Computed values

We ran DFT (PBE) on HfO2 (P42/nmc) (remark: doubtful: it includes the strain energy of another functional's geometry) and found that its energy relative to the P21/c structure is 57.85 meV/atom.

When cubic titanium(IV) oxide (Fm-3m, cubic) is calculated with DFT (PBEsol), the energy relative to the P21/c structure is 229.2 meV/atom.